Simulation summary

The (100) surface of Ir2LaGe2 in P4/nmm was studied in r2SCAN, where its surface energy per unit area equals 1.34 J/m^2.
Al7Ni3 in Im-3m was studied in r2SCAN, where its calculated VBM–CBM gap equals 0.00 eV.
The (31-1) surface of Sc3Se2S2 in C2/m was studied in r2SCAN+rVV10, where its surface energy per unit area equals 0.65 J/m^2.
Within r2SCAN+rVV10, Nb6Sr14O29 in P1 is found to have a bulk modulus of 69 GPa.
Within r2SCAN, Th4N in Pm-3m is found to have an E_f of -0.66 eV/atom.
Dy4Ba3O9 in R32 was studied in r2SCAN0 (remark: 4f levels left out), where its calculated minimum direct energy gap equals 5.75 eV.
Within r2SCAN, Bi2Pd3 in Cmcm is found to have a magnetic moment of 0.00 μB/atom.
ZrTe4 in P4/mcc was studied in r2SCAN, where its density equals 6.12 g/cm3, its energy above the convex hull of competing phases equals 24 meV per atom, its cohesive energy per atom equals 3.61 eV/atom and its density of states at the Fermi energy equals 0.19 per eV per atom.